DFT results

| Crystal | Symmetry | Case | Theory | Remark | Result |
|---|---|---|---|---|---|
| Hf$_{2}$FeCu | Fm-3m | - | r2SCAN meta-GGA | - | energy of formation -0.1 eV per atom |
| tetragonal TlS | I4/mcm | (100) surface, 11.5 Å film | BLYP | - | electron affinity 4.4 eV |
| Cs$_{2}$NbBr$_{2}$I$_{4}$ | I4/mmm | neutral native Br interstitial (Br$_{\mathrm{i}}$), 36-atom simulation cell, with respect to the elemental phases | r2SCAN+SOC | doubtful: it includes the strain energy of another functional's geometry | defect formation energy 0.0 eV |
| Mn$_{6}$CN$_{2}$ | P-31m | - | DFT (PBEsol) | without LO-TO splitting | top optical phonon 665 cm⁻¹ |
| TaMn$_{2}$Si | Fm-3m | (110) slab, 4.1 Å thick film | DFT (PBEsol) | - | mean distance to the nearest neighbour 2.439 Å; distance between the film's outermost nuclei 2.301 Å; shortest distance between two atoms 2.437 Å |
| Ta$_{2}$NbMoSe$_{8}$ | Imm2 | neutral Ta monovacancy (V$_{\mathrm{Ta}}$), 24-atom supercell | DFT-LDA | - | density of states within about 0.4 eV of the Fermi level 0.500 states/eV per atom |
| Sn$_{4}$Pb$_{3}$GeSe$_{2}$Te$_{6}$ | Pm | - | PET-MAD-S 1.6 (machine-learned potential) | - | volume 32 Å³ per atom |
| Zr$_{6}$Se$_{3}$S | Amm2 | - | r2SCAN+rVV10 | doubtful: it includes the strain energy of another functional's geometry | energy of mixing from Zr3Se2 and Zr3S2 in the I4/mmm structure 9.041 meV/atom |
| TiRhPtZn | I-4m2 | (100) slab, 6.0 Å thick film | HISS | - | theoretical band gap 0.0 eV |
| SbTeCl | - | isolated sheet | LAK | doubtful | electron affinity 3.7 eV |
| Zr$_{3}$Pd$_{2}$Zn$_{7}$ | C2/m | Zr-site W (W$_{\mathrm{Zr}}$) (15-fold site), 1 in every 9 substituted | r2SCAN+SOC | doubtful: it includes the strain energy of another functional's geometry | substitution energy 1.2 eV |
| LaY$_{2}$Fe$_{9}$ | R-3m | - | WC | - | density of states within about 0.4 eV of the Fermi level 1.039 states/eV per atom; spin polarisation near the Fermi level -24.54 %; largest spin moment on one atom 2.249 μB |